Computed values

Crystal	Symmetry	Case	Functional	Remark	Surface energy [J/m2]
anticotunnite magnesium silicide	-	(001) slab, 16.0 Å film	r2SCAN+D4	doubtful: it includes the strain energy of another functional's geometry	0.88
Mg3S2Se	Immm	(010) surface, 10.6 Å film	r2SCAN+D4	doubtful: it includes the strain energy of another functional's geometry	0.56